Computed values

## Li2CuVS4 (P-42m)
PET-OMAD-S (machine-learned potential) results
volume: 23.0 Å³/atom

## rhombohedral chromium trichloride, two-dimensional structure, 2 layers thick
PBE+D2 results
ionization energy: 6.58 eV

## MgCd2S3(100) (Pmn21), 4.1 Å thick
HSE06@PBE results
electron affinity: 3.42 eV

## SnGeSi4N8 (Pm), neutral N vacancy (site 3 of 8), 28-atom cell
HSE06 results
theoretical gap between filled and empty levels: 0.000 eV